First-principles data

PbSiGe2 (Pmn21), (100) slab, 4.2 Å thin film / PBE / workfunction: 4.46 eV
LaTaO4 (lanthanum orthotantalate) (C2/c), (010) slab, 17.1 Å thin film / PBEsol / VBM depth below vacuum: 6.90 eV
Na3InCo2O6 (C2/m) / PBEsol / Voigt–Reuss–Hill shear modulus: 70.85 GPa / E_Hill: 179.4 GPa / maximum phonon frequency at Γ (simulation cell): 561.3 cm^-1 / energy of mixing ΔE_mix (reference states: NaCoO2 and NaInO2, both in space group R-3m): 69.43 meV atom⁻¹ / ν (Hill average): 0.266 / longitudinal sound speed in the polycrystalline material: 6.467 km/s
Au4PbSiP4 (Amm2) / LDA / average DOS within approximately ±0.4 eV of the Fermi level: 0.297 states/eV per atom
wurtzite BeO (P63mc), (10-10) surface, 14.0 Å film / PBEsol / average nearest-neighbor distance: 1.606 Å / separation of the film's two opposite outermost atomic planes: 12.38 Å / minimum interatomic distance: 1.502 Å
ordered W0.5Mo0.5Te2, substitutional Bi on the Mo site in a sheet, substitution level 1/6 / r²SCAN / workfunction: 4.72 eV
ZrNb2TaSi8 (C222), neutral vacancy on the Nb sublattice, supercell of 36 atoms / PBE / mean outward displacement of first-shell atoms from the defect site: -0.039 Å / largest host-atom relaxation distance: 0.195 Å
marcasite-type ruthenium diantimonide, (010) slab, 13.3 Å thin film / LAK / VBM depth below vacuum: 4.70 eV
Ir3Pd2Ni3Si4 (Pm) / SevenNet-0 (machine-learned potential) / mean atomic volume: 13.2 Å^3/atom
Ta3NbS8, Se substituting for S (next to 1 Nb and 2 Ta) in a sheet, 1 in 24 / PBEsol (remark: doubtful) / average DOS within approximately ±0.4 eV of the Fermi level: 0.597 states/eV per atom
zinc-blende BP (F-43m), (110) surface, 9.6 Å film / HSE06@PBE / electron affinity (EA): 4.80 eV
TiNbAlC (P-3m1), neutral native Ti interstitial, supercell of 32 atoms / r²SCAN / average DOS within approximately ±0.4 eV of the Fermi level: 0.417 states/eV per atom
ordered Al0.25Ga0.75P (P-43m), substitutional Ni on the Ga site, substitution level 1/12 / MACE-MPA-0 (machine-learned potential) / ΔE_sub: 0.68 eV
CaF2 (calcium difluoride) (Fm-3m), (111) slab, 9.6 Å thin film / LDA (remark: doubtful: it includes the strain energy of another functional's geometry) / surface energy γ: 0.63 J/m2 [lab value: surface energy 0.45 J/m² ((111) face, 298 K)]
SbInSeTe2 (R3m), 2D slab, 2 monolayers / PBE+D3(BJ) (remark: doubtful) / VBM depth below vacuum: 4.37 eV
ordered Ta0.5Nb0.5Al3 (C2/m), (010) slab, 9.6 Å thin film / PBE / surface energy γ: 1.98 J/m2
ordered KTa0.5Nb0.5O3 (P4/mmm), neutral vacancy on the O sublattice (next to 2 Ta), 40-site supercell, all Δμ = 0 relative to the elemental phases / PBEsol (remark: doubtful) / formation enthalpy: 5.70 eV
ordered InGa0.5Al0.5O3 (R3), substitutional Sn on the Al site, substitution level 1/4 / PBEsol+D3 (remark: doubtful: it includes the strain energy of another functional's geometry) / ΔE_sub: 4.52 eV
FeTaSe4 (Cm), sheet, 4 layers / PBE+D3(BJ) (remark: doubtful) / cleavage energy E_cl: 0.54 J/m2
TaWS2Se2 (Cm), sheet, 1 layer / LDA / average DOS within approximately ±0.2 eV of the Fermi level: 0.597 states/eV per atom
Zr2Rh (I4/mcm), Ni substituting for Rh, 1 in 8 / r²SCAN / average DOS within approximately ±0.4 eV of the Fermi level: 1.184 states/eV per atom
ordered In0.6Ga0.2Al0.2P0.2As0.8 (Cm) / PET-OMat-S (machine-learned potential) / mean atomic volume: 26.4 Å^3/atom
cubic boron monoarsenide, (110) slab, 20.4 Å thin film / HSE06@PBE / calculated band gap E_g: 1.07 eV [lab value: BAs (cubic, F-43m): band gap 2.1 eV (single crystal, (110) face, approximate, interior of cleaved surface, p-type, possible tip-induced band bending, scanning tunnelling spectroscopy)]
Mo3CrN4 (P-3m1), neutral vacancy on the Mo sublattice (site 1 of 2), supercell of 32 atoms / PBEsol (remark: doubtful) / mean outward displacement of first-shell atoms from the defect site: 0.023 Å / largest host-atom relaxation distance: 0.170 Å
Sc2Ga3AlN6 (Cm) / MACE-MPA-0 (machine-learned potential) / E_form: -0.97 eV per atom
TiNbN2 (P3m1), (11-20) slab, 4.8 Å thin film / PBEsol (remark: doubtful) / average DOS within approximately ±0.2 eV of the Fermi level: 0.296 states/eV per atom
Ti2TaPd3Ge3 (Amm2) / r²SCAN / a: 3.764 Å / lattice parameter b: 11.34 Å / lattice parameter c: 6.591 Å / mass density: 9.606 g/cm3 / average nearest-neighbor distance: 2.552 Å / average distance between Ge and its 9 nearest neighbours: 2.629 Å
thiospinel magnesium thiochromite / PBEsol / highest spin moment of any atom: 2.886 μB
BiSbTe2Se (R3m) / PBE+D3(BJ) / a: 4.253 Å / lattice parameter c: 29.34 Å / mass density: 7.208 g/cm3 / average nearest-neighbor distance: 2.992 Å / mean interlayer distance: 9.780 Å
phenacite-type germanium(IV) nitride, (0001) slab, 4.6 Å thin film / PBE (remark: doubtful: it includes the strain energy of another functional's geometry) / surface energy γ: 1.99 J/m2
FeB2 (Pnma), (100) surface, 9.6 Å film / MACE-MPA-0 (machine-learned potential) / surface energy γ: 1.85 J/m2
anatase-type zirconium oxide, (110) slab, 7.1 Å thin film / HSE06@PBE / VBM depth below vacuum: 7.12 eV